Q: What does r2SCAN shifted to the HSE06 gap give for Ba2TaVS6 [C2/m]?
A: The RI at 589 nm (vibration direction 3° from a) is 3.14, the index of refraction along b at a wavelength of 589 nm is 3.22 and the refractive index at 589 nm nearly normal to the ab plane is 3.53.

Q: What does r2SCAN shifted to the HSE06 gap give for CaCuScSe3 [Cmcm]?
A: The refractive index along the a axis at 589 nm is 3.12, the index of refraction along b at a wavelength of 589 nm is 3.11 and the refractive index at 589 nm for light polarized along c is 3.20.

Q: What does r2SCAN+rVV10 shifted to the HSE06 gap give for InPS4 [C2/m]?
A: The refractive index at 589 nm nearly normal to the ab plane is 2.44, the index of refraction along b at a wavelength of 589 nm is 2.64 and the RI at 589 nm (vibration direction 8° from a) is 2.70.
As measured, InPS4 (I-4) has a refractive index of 2.3963 (at 546 nm, in the basal plane).

Q: What does r2SCAN shifted to the HSE06 gap give for Ca2VO3(AsO4) [Cm]?
A: The RI at 589 nm (vibration direction 20° from a) is 1.79, the index of refraction along b at a wavelength of 589 nm is 1.85 and the 589 nm refractive index for polarization 32° off the c-axis is 1.85.

Task: estimate the r2SCAN+rVV10 shifted to the HSE06 gap result for Ag2SnTe2 [Pm].
Answer: RI at 589 nm (vibration direction 27° from a) 4.16, index of refraction along b at a wavelength of 589 nm 4.07 and 589 nm refractive index for polarization 43° off the c-axis 4.88

Task: estimate the r2SCAN+U shifted to the HSE06 gap result for Ba3FeNb2O9 [C2/m].
Answer: 589 nm refractive index for polarization 38° off the c-axis 2.32, n(589 nm) at 18° from the b axis 2.36 and RI at 589 nm (vibration direction 41° from a) 2.41

Task: estimate the r2SCAN+rVV10 shifted to the HSE06 gap result for Ba2SiSe2S2 [P21/m].
Answer: RI at 589 nm (vibration direction 31° from a) 2.35, 589 nm refractive index for polarization 11° off the c-axis 2.36 and index of refraction along b at a wavelength of 589 nm 2.39

Task: estimate the r2SCAN+U shifted to the HSE06 gap result for Li2CoMnCl6 [R3].
Answer: refractive index at 589 nm (E ⊥ c) 1.84 and refractive index at 589 nm for light polarized along c 1.85

Task: estimate the r2SCAN+rVV10 shifted to the HSE06 gap result for Sr2SiSe4 [Pnma].
Answer: refractive index along the a axis at 589 nm 2.22, index of refraction along b at a wavelength of 589 nm 2.22 and refractive index at 589 nm for light polarized along c 2.25

Q: What does r2SCAN+U+rVV10 shifted to the HSE06 gap give for CsTmMnCl6 [P312]?
A: The refractive index at 589 nm (E ⊥ c) is 1.67 and the refractive index at 589 nm for light polarized along c is 1.66.

Q: What does r2SCAN shifted to the HSE06 gap give for KInSi2O6 [C2/c]?
A: The 589 nm refractive index for polarization 29° off the c-axis is 1.68, the index of refraction along b at a wavelength of 589 nm is 1.69 and the RI at 589 nm (vibration direction 43° from a) is 1.70.

Q: What does r2SCAN+rVV10 shifted to the HSE06 gap give for RbTlBeCl4 [P21/m]?
A: The refractive index at 589 nm nearly parallel to a* is 1.80, the 589 nm refractive index for polarization 3° off the c-axis is 1.82 and the index of refraction along b at a wavelength of 589 nm is 1.82.

Q: What does r2SCAN shifted to the HSE06 gap give for LiAgC2 [P-6m2]?
A: The refractive index at 589 nm (E ⊥ c) is 2.04 and the refractive index at 589 nm for light polarized along c is 2.43.

Task: estimate the r2SCAN shifted to the HSE06 gap result for BaSrYNbO6 [P222].
Answer: refractive index along the a axis at 589 nm 2.08, index of refraction along b at a wavelength of 589 nm 2.08 and refractive index at 589 nm for light polarized along c 2.07

Task: estimate the r2SCAN+rVV10 shifted to the HSE06 gap result for Al2GeCl8 [C2/m].
Answer: index of refraction along b at a wavelength of 589 nm 1.78, 589 nm refractive index for polarization 40° off the c-axis 1.85 and RI at 589 nm (vibration direction 34° from a) 1.88

Task: estimate the r2SCAN+rVV10 shifted to the HSE06 gap result for Cu2C3N3H5I2 [P-1].
Answer: n(589 nm) at 27° from the b axis 1.97, 589 nm refractive index for polarization 49° off the c-axis 1.99 and RI at 589 nm (vibration direction 12° from a) 2.09

Q: What does r2SCAN+rVV10 shifted to the HSE06 gap give for CuV2F12 [P-1]?
A: The 589 nm refractive index for polarization 9° off the c-axis is 1.75, the n(589 nm) at 21° from the b axis is 1.79 and the RI at 589 nm (vibration direction 41° from a) is 1.82.

Q: What does r2SCAN shifted to the HSE06 gap give for Cs2BaCd2O4 [C2/m]?
A: The RI at 589 nm (vibration direction 20° from a) is 1.90, the index of refraction along b at a wavelength of 589 nm is 1.93 and the 589 nm refractive index for polarization 61° off the c-axis is 2.07.

Q: What does r2SCAN+rVV10 shifted to the HSE06 gap give for SrCaZnSb2 [Cmc21]?
A: The refractive index along the a axis at 589 nm is 4.26, the index of refraction along b at a wavelength of 589 nm is 4.05 and the refractive index at 589 nm for light polarized along c is 3.85.

Task: estimate the r2SCAN+rVV10 shifted to the HSE06 gap result for RbTlPuSe3 [P21/m].
Answer: index of refraction along b at a wavelength of 589 nm 2.46, refractive index at 589 nm normal to the ab plane 2.34 and refractive index along the a axis at 589 nm 2.49

Task: estimate the r2SCAN+rVV10 shifted to the HSE06 gap result for FrTl3Br8 [P-3m1].
Answer: refractive index at 589 nm (E ⊥ c) 2.00 and refractive index at 589 nm for light polarized along c 2.10

Q: What does r2SCAN shifted to the HSE06 gap give for CaAsO3 [P1]?
A: The 589 nm refractive index for polarization 41° off the c-axis is 1.80, the RI at 589 nm (vibration direction 53° from a) is 1.88 and the n(589 nm) at 44° from the b axis is 1.95.

Q: What does r2SCAN shifted to the HSE06 gap give for CsLa(SeO3)2 [C2/c]?
A: The 589 nm refractive index for polarization 32° off the c-axis is 1.76, the RI at 589 nm (vibration direction 51° from a) is 1.86 and the index of refraction along b at a wavelength of 589 nm is 1.87.

Task: estimate the r2SCAN shifted to the HSE06 gap result for Hg3AsO4 [P21/c].
Answer: refractive index along the a axis at 589 nm 2.33, index of refraction along b at a wavelength of 589 nm 2.49 and refractive index at 589 nm normal to the ab plane 2.52

Task: estimate the r2SCAN+rVV10 shifted to the HSE06 gap result for Rb2MgPa2Se6 [C2/m].
Answer: refractive index at 589 nm normal to the ab plane 2.12, index of refraction along b at a wavelength of 589 nm 2.31 and refractive index along the a axis at 589 nm 2.34

Q: What does r2SCAN+rVV10 shifted to the HSE06 gap give for Pb2SnS3 [Imm2]?
A: The refractive index along the a axis at 589 nm is 4.40, the index of refraction along b at a wavelength of 589 nm is 4.65 and the refractive index at 589 nm for light polarized along c is 4.64.

Q: What does r2SCAN+rVV10 shifted to the HSE06 gap give for BaCdBiF [P4/nmm]?
A: The refractive index at 589 nm (E ⊥ c) is 4.13 and the refractive index at 589 nm for light polarized along c is 3.45.

Q: What does r2SCAN+rVV10 shifted to the HSE06 gap give for RbAg2IrCl6 [R-3]?
A: The refractive index at 589 nm (E ⊥ c) is 1.90 and the refractive index at 589 nm for light polarized along c is 1.83.

Q: What does r2SCAN+rVV10 shifted to the HSE06 gap give for RbCaPS4 [P21/m]?
A: The 589 nm refractive index for polarization 37° off the c-axis is 2.09, the index of refraction along b at a wavelength of 589 nm is 2.12 and the RI at 589 nm (vibration direction 19° from a) is 2.15.

Task: estimate the r2SCAN+U shifted to the HSE06 gap result for MgCoCm2O6 [P21/c].
Answer: 589 nm refractive index for polarization 57° off the c-axis 2.54, index of refraction along b at a wavelength of 589 nm 2.54 and RI at 589 nm (vibration direction 22° from a) 2.61

Q: What does r2SCAN shifted to the HSE06 gap give for SrDyF5 [C2/c]?
A: The RI at 589 nm (vibration direction 40° from a) is 1.52, the 589 nm refractive index for polarization 43° off the c-axis is 1.54 and the index of refraction along b at a wavelength of 589 nm is 1.54.

Task: estimate the r2SCAN+rVV10 shifted to the HSE06 gap result for C4H6O4 [P21/c].
Answer: RI at 589 nm (vibration direction 46° from a) 1.54, 589 nm refractive index for polarization 41° off the c-axis 1.64 and index of refraction along b at a wavelength of 589 nm 1.66